First-principles data

Q: What does DFT (r2SCAN) give for orthorhombic RbAs [P2_12_12_1, #19]?
A: The ρ is 3.81 g cm⁻³, the ΔE vs. competing phases is -18 meV per atom and the cohesive energy per atom is 2.37 eV per atom.

Q: What does DFT (r2SCAN) give for tetragonal HfZr4C5 [I4/mmm, #139]?
A: The ρ is 7.73 g cm⁻³, the ΔE vs. competing phases is 3 meV per atom, the cohesive energy per atom is 7.74 eV per atom and the total DOS at the Fermi energy is 0.12 per eV per atom.

Q: What does DFT (r2SCAN) give for tetragonal CuMg2AlSe4 [I-42m, #121]?
A: The ρ is 3.95 g cm⁻³, the ΔE vs. competing phases is 18 meV per atom and the cohesive energy per atom is 3.72 eV per atom.

Task: estimate the DFT (r2SCAN) result for orthorhombic Hf3Re [Immm, #71].
Answer: ρ 15.05 g cm⁻³, ΔE vs. competing phases -20 meV per atom, cohesive energy per atom 6.90 eV per atom and total DOS at the Fermi energy 0.57 per eV per atom